Simulation summary

formula  symmetry  functional  result
La5Si2As  I4/mcm  DFT (r2SCAN)  bulk modulus B 55 GPa
Zr3Zn2Al3  No. 63  DFT (r2SCAN)  shortest Zn–Al distance 2.46 angstrom; shortest Zr–Al distance 2.85 angstrom
Y2Zn2Ga3  No. 63  DFT (r2SCAN)  unscreened plasma frequency 3.04 eV; rms Fermi velocity ⟨v_F²⟩^(1/2) 5.03 ×10⁵ m/s; ρ0λ product 29.1 ×10⁻¹⁶ Ω m²; plasma frequency along the direction where it is lowest 2.15 eV; maximum plasma frequency 4.22 eV; product of bulk resistivity and mean free path (ρ0λ) along the optimal axis 15.8 ×10⁻¹⁶ Ω m²
Ca2CuGa3Ge4  No. 115  DFT (r2SCAN)  product of resistivity and electron mean free path along the least favourable axis 101 ×10⁻¹⁶ Ω m²
MgTiCuZn  No. 216  DFT (r2SCAN)  shear modulus μ 56.8 GPa; Young's modulus E 144 GPa; Poisson's coefficient ν 0.27; theoretical density 5.54 g/cm³; bulk modulus −V(∂P/∂V) 103 GPa; universal anisotropy 1.6
Nb2NiSe4S2  C2/m  r²SCAN+rVV10  electronic density of states at the Fermi level N(EF) 0.19 per eV per atom
Zr3Bi2Te  No. 63  DFT (r2SCAN)  C_abs/V of a small sphere in water (400–700 nm) 13 μm²/μm³; C_abs/V of a small sphere in water (700–1350 nm) 4.0 μm²/μm³
Y10Ge3As3  No. 189  DFT (r2SCAN)  CIELAB lightness L* 71; CIE a* 3; CIELAB b* 2; CIE 1976 a,b chroma 4
CaLaTe2  No. 123  r²SCAN+rVV10  shear modulus μ 28.1 GPa; Young's modulus E 71.3 GPa; Poisson's coefficient ν 0.27; theoretical density 5.47 g/cm³; bulk modulus −V(∂P/∂V) 51.5 GPa; universal anisotropy 2.2
phosgenite-type lead carbonate bromide  -  r²SCAN shifted to the HSE06 gap+SOC  index of refraction at 589 nm for light polarized perpendicular to the c-axis 2.40; refractive index at 589 nm for light polarized along c 2.33
SrLaCuSi3  No. 69  DFT (r2SCAN)  450 nm reflectance 43 %; 550 nm reflectance 45 %; 633 nm reflectance 39 %; 650 nm reflectance 39 %
LiGe3SbTe5  No. 160  r²SCAN+rVV10  Bader partial charge averaged over Li sites 0.89 e; Bader partial charge averaged over Ge sites 0.43 e; Bader partial charge averaged over Sb sites 0.65 e; Bader partial charge averaged over Te sites -0.57 e
ScCo3P2  No. 12  DFT (r2SCAN)  Bader partial charge averaged over Sc sites 1.64 e; Bader partial charge averaged over Co sites -0.04 e; Bader partial charge averaged over P sites -0.76 e
Sc2Zr3N4  No. 164  DFT (r2SCAN)  volume scaling exponent of the magnetic moment -0.26; bulk modulus −V(∂P/∂V) 198 GPa
TaV2Ru3  No. 123  DFT (r2SCAN)  shortest V–Ru distance 2.49 angstrom; shortest Ta–Ru distance 2.87 angstrom
Ta2WFe  No. 123  DFT (r2SCAN)  electric field gradient Vzz at Ta 3.98 ×10²¹ V/m²; (Vxx − Vyy)/Vzz at the Ta site 0.00; Ta quadrupolar coupling constant CQ (absolute value) 305 MHz; maximum tantalum nuclear quadrupole resonance (NQR) frequency 65.3 MHz; electric field gradient Vzz at W 10.1 ×10²¹ V/m²; (Vxx − Vyy)/Vzz at the W site 0.00